Calculated properties

r²SCAN predicts that Rb3V5O14 (space group P31m) has an E_form of -2.6 eV atom⁻¹. G0W0 from r²SCAN, with spin-orbit coupling where it matters, averaged at 300 K, over all directions gives YCuW2O8 (space group P2/c) (start: r²SCAN, carriers: electrons) a mean G₀W₀ electron effective mass of 2.48 m_e. RPBE gives a Hf4N3(10-11) slab (space group R3m) a ΔE_N (RPBE) of -2.99 eV. r²SCAN+U gives Y8Ni3SnF32 (space group C2/m) (remark: the magnetic order is undecided) a largest site-resolved magnetic moment of 1.75 μB, a Js of 0.04 T and a magnetic energy difference ΔE = E_other − EFM (lowest-energy other order) of 0.0 meV per magnetic atom. r²SCAN predicts that NiIrO4 (space group P2/c) has a ρ_calc of 8.76 g/cm3, a cohesive energy Ec of 4.77 eV atom⁻¹ and a DOS at the Fermi level of 0.22 per eV per atom. RPBE gives the (100) surface of Pd5S2 (space group C2/c) a work function φ of 5.0 eV. r²SCAN, against HSE06's band edges predicts that a Li-for-Mg substitution in Mg2SnGeP4 (space group I-4) has a donor ionization energy of 2.18 eV, an acceptor ionization energy of 0.09 eV and a deepest defect transition level, from the nearer of the VBM and CBM of 0.09 eV. r²SCAN+U predicts that CoTe2O5 (space group Pbcn) has a net spin moment of 0.0 μB per atom. r²SCAN predicts that TbFe4Al8 (space group I4/mmm) has a V/N of 15 Å³ per atom. r²SCAN predicts that kappa-phase Hf9Mo4B has a shear modulus of 68 GPa and a Young's modulus E of 177 GPa. r²SCAN predicts that Mn2Ga2Sn (space group C2/m) has a largest site-resolved magnetic moment of 3.37 μB, a Js of 0.00 T, an abs((N_↑ − N_↓)/(N_↑ + N_↓)) at EF of 0.00 % and a magnetic energy difference ΔE = E_other − EFM (lowest-energy other order) of -100 meV per magnetic atom. r²SCAN predicts that V64AuSi31C32 (space group P-6m2) (NSP calculation) has a ρ_calc of 5.45 g/cm3, a cohesive energy Ec of 5.98 eV atom⁻¹ and a DOS at the Fermi level of 0.494 per eV per atom.